First-principles data

## α-cristobalite SiO2(101) with 4.9 single silanols per nm², reaction O-Al(iBu)2* + H → O-Al(iBu)* + isobutane (ligand's removal by a hydrogen atom; following O-H* + Al(iBu)3 → O-Al(iBu)2* + isobutane; the grafted Al is bonded to one O and one OH of the surface), 1.63 nm² cell
HSE06-D3(BJ)//r²SCAN+rVV10 results
slab ε$_{LUMO}$ referenced to the vacuum level (after the step, any evolved gas removed): -2.11 eV

## GaAlAs2 (P-4m2) with Cd on 12.5% of the Ga sites (1.4×10²¹ cm⁻³), ordered alloy, periodic array of neutral dopants, at the undoped r2SCAN lattice, no spin-orbit coupling
TASK on r²SCAN geometries results
remark: not checked against measurements
rms hole–impurity matrix element times supercell volume at momentum transfer 0.78 Å⁻¹, 0.23 eV from the band edge: 100 eV Å³

## amorphous Al2O3 on amorphous InGa3Zn2O8, O atom (bonded to 3 Al at 1.77 to 1.80 Å; 2.5 Å from the defect's centre; 3.7 Å into the amorphous Al2O3 from the interface) at interstitial O (charge -2; 2.8 Å into the amorphous Al2O3 from the interface) in a stack
HSE06 ΔSCF results
remark: atoms' shifts narrowly missed their lab check; one small model of the interface; includes a wider rearrangement of the stack
O 1s XPS peak shift toward higher binding energy from the average position inside the amorphous Al$_2$O$_3$ before the defect is introduced: -1.50 eV

## diamond cubic Si, Pt$_{Si}$-Sn$_{Si}$, charge +1, spin 1/2, about Cs symmetry, nucleus: Si with 4 Si at 2.34 to 2.36 Å, 6.14 Å from the atom with the most spin, mean of 2 alike
HSE06 hybrid DFT results
Voronoi spin population of the atom: 0.038 electrons
PAW-sphere s spin population of the atom: 0.002 electrons
local p-channel spin population (PAW-sphere projection): 0.015 electrons
d-orbital spin population in the atom's PAW sphere: 0.002 electrons

## hydroxylated rutile SnO2(110), with 4.7 terminal OH and 4.7 bridging OH per nm², ordered monolayer of the aminosilane C16H37NSi (O-H* + R-SiMe2(NMe2) → O-SiMe2R* + HNMe2, R = dodecyl), packing density 3.11 molecules/nm², 2 per supercell
rev-vdW-DF2 results
remark: this kind of calculation missed its lab check; sensitive to the slab's thickness; such changes were mostly too negative
work function change upon coating (vacuum level shift, no band bending): -0.37 eV

## Si vacancy with added 3 H near the interface of SiO$_2$ on Si$_{0.75}$Ge$_{0.25}$(001) strained to Si, z = 3.5 Å into Si$_{0.75}$Ge$_{0.25}$, with z = 0 at interface 1
TASK results
remark: one site in one model; shallow levels aren't counted
energetically favoured charge state with E$_F$ at the top of the Si$_{0.75}$Ge$_{0.25}$ valence band: 0.00 e
lowest-energy charge state with the Fermi level at the Si$_{0.75}$Ge$_{0.25}$ CBM: -1 e

## fluorinated monoclinic ZrO$_2$($\bar{1}$11) surface at a F coverage of 18.0 nm⁻², reaction Zr* + 4 F* + HCOOH(g) → Zr vacancy + ZrF3(HCOO)(g) + HF(g) at a top Zr atom (originally bonded to 6 F; already out on the surface, 6.4 Å from its lattice site), restructured surface, 1.33 nm² supercell
RPBE//r²SCAN+rVV10 results
remark: r2SCAN+rVV10 missed its lab check on which materials etch; the surface has many rebuilt forms, and lower ones may exist; the surface is metastable, as it has a lower form
overall ΔE per removed atom: 1.34 eV

## H adatom on the Rh(211) surface with an initial CH$_3$ areal density of 7.5 nm⁻², simulation cell of 1.07 nm² in the surface plane
r²SCAN+rVV10//rev-vdW-DF2 results
remark: the same calculation in rev-vdW-DF2 missed its lab check on clean surfaces; the slab's lower magnetic state isn't used
formation energy w.r.t. H$_2$ gas: -0.47 eV
change in E$_{ads}$ with respect to the pristine surface (positive = less strongly bound): 0.21 eV